Computed values

With r2SCAN meta-GGA, we obtain for PuCu5Al7 (Imm2) an enthalpy of formation of -0.35 eV atom⁻¹. With r²SCAN+rVV10, we obtain for (H3O)2HfF6 (P-1) (non-spin-polarized) an enthalpy of formation of -2.26 eV atom⁻¹.